With HSE06-D3(BJ)//r2SCAN+rVV10 with a CCSD(T) cluster correction, we obtain for the etch step (*O)3SiF + HF(g) + HF(g) → (*O)2SiF2 + *OH + HF(g) (HF breaking the Si-O back bond, with a second HF as the proton's relay) on amorphous SiO2 slab carrying 4.1 F atoms per nm² of surface (at the Si that starts bonded to F at 1.56, O at 1.61, O at 1.62 and O at 1.64 Å, whose 1.64 Å bond breaks, 1.45 nm² cell) (remark: r2SCAN+rVV10 missed its lab check on barriers; one patch of a glass that a learned potential made; one site of one small amorphous model; the surface is metastable, as it has a lower form) an activation barrier (from the adsorbed state) of 1.14 eV, a transition-state energy (relative to the separated reactants) of 0.56 eV, a reverse barrier (from the adsorbed products) of 2.06 eV and an overall barrier (largest rise from any state to a later one, desorption included) of 1.14 eV.